Simulation summary

crystal	symmetry	system	method	result
rhombohedral Co4GeSi3	R3	-2.25% biaxial strain in the (0001) plane	SCAN	strain-induced change in total energy 14.54 meV atom⁻¹; mean in-plane stress (negative in compression) -10.60 GPa
cubic SnSi7	P-43m	+0.5% uniaxial strain along [110]	GFN1-xTB (tight binding)	strain-induced change in total energy 0.180 meV atom⁻¹; applied uniaxial stress (σ > 0 for tension) 0.522 GPa